First-principles data

Q: What does r2SCAN meta-GGA give for the (111) surface of HfMoTc2 (Fm-3m)?
A: The γ<sub>surf</sub> is 3.13 J m⁻².

Q: What does phonons alone in r2SCAN, at 300 K give for Ca<sub>5</sub>Pd<sub>6</sub>Ge<sub>6</sub> (Im-3m)?
A: The 300 K mean free path of conduction electrons is 12.0 nm and the r2SCAN electron-phonon resistivity at room temperature, SOC-corrected where applicable is 19.11 μΩ cm.

Q: What does DFT (PBEsol) give for half-Heusler MgCuBi (F-43m)?
A: The crystal density is 7.75 g/cm3, the E<sub>compound</sub> − E<sub>competing</sub> phases is 0 meV per atom and the total density of states (TDOS) at E<sub>F</sub> is 0.18 per eV per atom.

Q: What does r2SCAN+rVV10 give for Na<sub>2</sub>MgSnTe<sub>4</sub> (I-42m)?
A: The computed E<sub>P</sub> at the smallest direct gap is 0.00 eV.

Q: What does r2SCAN meta-GGA give for LaMg3Ga2 (P6/mmm)?
A: The total magnetic moment per atom is 0.00 μB per atom.

Task: estimate the r2SCAN, quasi-harmonic to first order result for Ir<sub>3</sub>Ge<sub>7</sub> (Im-3m).
Answer: mean linear thermal expansion coefficient at room temperature from r2SCAN 9.4 ×10⁻⁶ K⁻¹, r2SCAN average linear TEC in the range 300–1000 K 10.0 ×10⁻⁶ K⁻¹, thermodynamic Gruneisen parameter γ<sub>th</sub> at room temperature from the r2SCAN meta-GGA 1.89 and α<sub>V</sub> B<sub>T</sub> (300 K, r²SCAN) 4.47 MPa/K

Q: What does r2SCAN+rVV10 give for Ca<sub>4</sub>Te<sub>3</sub>Se (P-4m2)?
A: The E<sub>f</sub> is -1.73 eV atom⁻¹.

Q: What does r2SCAN meta-GGA give for Sr<sub>3</sub>Ta<sub>2</sub>O<sub>7</sub> (I4/mmm)?
A: The total magnetic moment per atom is 0.00 μB per atom.

Task: estimate the r2SCAN meta-GGA result for the (20-1) facet of Ba<sub>2</sub>YF<sub>7</sub> (C2/c).
Answer: γ<sub>surf</sub> 0.60 J m⁻²

Q: What does r2SCAN meta-GGA give for KSn<sub>2</sub> (P6<sub>3</sub>/mmc)?
A: The computed bandgap energy is 0.00 eV.

Q: What does r2SCAN+U give for the (01-12) facet of NiSnF<sub>6</sub> (R-3)?
A: The ionization potential (IP) is 9.93 eV.

Task: estimate the r2SCAN+rVV10 result for Tl<sub>3</sub>PO<sub>4</sub> (P6<sub>3</sub>).
Answer: modulus of rigidity 14 GPa and elastic modulus (E) 34 GPa